First-principles data

- nitrogen-modified NiSi(010) (initially bare, 0.9 adsorbed N/nm², Pnma indexing with b as the smallest lattice constant), in-plane supercell area: 1.13 nm2: r2SCAN+rVV10 (remark: a rebuilt layer, which a real surface needn't reach; from a provisional projection; the starting surface has a lower form) initial-state average ICOHP of the back bonds to Ni left unbroken, for surface Si that gains 1 added N neighbors -1.83 eV, mean ICOHP per intact Si–Ni back bond in the modified surface, surface Si carrying 1 added N -1.81 eV